At the HSE06 hybrid DFT level, interstitial O near the interface of amorphous HfO2 on amorphous SiO2 (5.3 Å into the amorphous HfO2 from interface 1, bonded to 2 O at charge +2, bonded to 3 Hf at charge -2) (remark: one site in one model; the defect moves or rebonds away from this site; not converged with the cell's size; this method missed its lab check) shows an E(0/-2) − E_V, with E_V of amorphous SiO2 of 2.54 eV and a (0/-2) charge transition level below the CBM of amorphous SiO2 of 4.93 eV.
At the HSE06 on r2SCAN geometries level, a Zn atom (bonded to 4 O; 2.52 Å from the defect) at interstitial H (charge +1; as a hydroxyl; nearest metals Zn at 2.4 Å, Ga at 2.5 Å, Zn at 2.5 Å, In at 2.9 Å and In at 3.1 Å) in amorphous In-Ga-Zn oxide (In:Ga:Zn = 3:2:1) (remark: such values missed their lab check; a learned potential made the glass) shows a QCC C_Q for Zn-67 of 14.4 MHz.
According to DFT-LDA, ZnO with 12.5% cation-site Al doping compensated by 6.25% cation-site vacancies in the layered-hexagonal (h-BN-type) phase, layers held planar (zero external stress, random alloy modelled by one Zn39Al6O48 SQS) (remark: the same calculation in HSE06 missed its lab check) has a calculated energy band gap (counting any defect levels) of 1.22 eV.
At the DD-r2SCAN level, the complex formed by a Mg dopant on a Si site and a Ti dopant on a Si site in β-Si3N4 (total magnetic moment 0 μB for q = 0 and 1 μB for q = -1, metastable configuration at q = -1) (remark: one vibration describes it poorly; from an extrapolated curve; such values missed their lab check) shows a mean number of phonons emitted (Huang–Rhys factor) on relaxing in charge state 0 from the charge -1 geometry of 20.
At the rev-vdW-DF2 level, Pd in place of one Cu atom in the top plane of the Cu(100) surface shows a height of Pd relative to the top atomic plane of the clean surface of 0.15 angstrom, an off-centre displacement of the palladium atom of 0.15 angstrom, a Pd–Cu NN distance of 2.59 angstrom, a Pd Bader charge of -0.34 e and a max. host atom displacement of 0.05 angstrom.
According to rev-vdW-DF2, gaseous MnSn(C12H26N2)(C5H5)(CO)2 (C12H26N2 has SMILES CC([N-]C(C)(C)C)C(C)[N-]C(C)(C)C) (derived from the crystal (space group P21/c, 4 formula units per primitive cell), ordered approximation to a disordered crystal) has a μ of 4.19 D, an average Mn-C bond distance of 2.030 angstrom, an average Sn-N bond distance of 2.050 angstrom and an average Mn-Sn bond distance of 2.470 angstrom.
According to r2SCAN+rVV10//rev-vdW-DF2, ZrCpCl3 adsorbed on Al-terminated D023-ZrAl3(110) (remark: the same calculation in rev-vdW-DF2 missed its lab check on binding energies) has a ΔG_ads (harmonic approximation, 200 °C, 10 Pa) of -0.27 eV, a ΔG_ads (harmonic approximation, 300 °C, 10 Pa) of 0.02 eV and a ΔG_ads (harmonic approximation, 400 °C, 10 Pa) of 0.31 eV.
At the transition-state theory on r2SCAN+rVV10 with PBEsol's prefactor level, a lone Hf adatom at a square-microfaceted A step on Ti(0001) (remark: this method missed its lab check on barriers; the prefactor is assumed, and may be tenfold off) shows a Γ_ex per path for step descent at 25 °C of 18000 s⁻¹, a Γ_ex per path for step descent at 100 °C of 720000 s⁻¹, a Γ_ex per path for step descent at 250 °C of 5e+07 s⁻¹ and a Γ_ex per path for step descent at 400 °C of 5.2e+08 s⁻¹.
According to HSE06 on r2SCAN geometries, a Zn atom (with a share of the trapped electrons; neighbours O at 1.97, 2.06 and 2.23 Å; nearest metal Ga at 2.57 Å; 3.48 Å from the defect) at an O vacancy holding one H (charge -1; as H on metal; the missing O was bonded to 1 Ga and 3 Zn; nearest metals Zn at 1.8 Å, Zn at 1.9 Å, Ga at 2.3 Å, Zn at 2.4 Å and Zn at 3.3 Å) in amorphous Ga-Zn oxide (Ga:Zn = 1:2) (remark: such values missed their lab check; a learned potential made the glass; metals trap two of the electrons, and in HSE06 such forms are almost never as stable as charge +1; includes a lasting rearrangement of the glass; the sign means little, as η is near 1) has a QCC C_Q for Zn-67 of 21.8 MHz and an electric-field-gradient (EFG) asymmetry η of 0.98.
According to LAK on r2SCAN geometries, an O atom (bonded to 3 In and 1 Zn; to 2 In and 2 Zn without the defect; 1.91 Å from the defect) at an O vacancy holding one H (charge +1; as H on metal; the missing O was bonded to 1 In and 3 Zn; nearest metals Zn at 1.7 Å, In at 1.9 Å, Zn at 2.2 Å, Zn at 2.7 Å and In at 3.3 Å) in amorphous In-Zn oxide (In:Zn = 1:2) (remark: such values missed their lab check; a learned potential made the glass) has a ¹⁷O C_Q of 2.67 MHz.
According to HSE06 ΔSCF on r2SCAN geometries, S on As's site next to Si on As's site in zinc-blende GaAs (F-43m) (charge 0, atom: Si with 4 Ga at 2.37 to 2.39 Å, part of the defect) (remark: such values missed their lab check; one k-point can split like atoms by about 0.3 eV; the frozen core may make Si's shifts 10 to 20% too large) has a Si 2p core-level shift with respect to Si_Ga in the +1 charge state of -2.74 eV.
According to r2SCAN meta-GGA, a-In-Hf-O (In:Hf = 5:1) containing an H_i defect (two H–In bonds (1.73 Å, 2.13 Å), first O neighbour of H at 2.27 Å, defect in the -1 charge state) (remark: a learned potential made the glass; this method's wavenumbers just missed their lab check) has an ω_max of H (harmonic) of 1866 cm-1 and a Bader charge on H of -0.41 e.